gaseous Hf(OMe)4(SMe2)⁺, doublet, cation of: (dimethyl sulfide)tetramethoxohafnium; ωB97X-D3(BJ); widest angle at hafnium between Hf–O and Hf–S bonds 137 degrees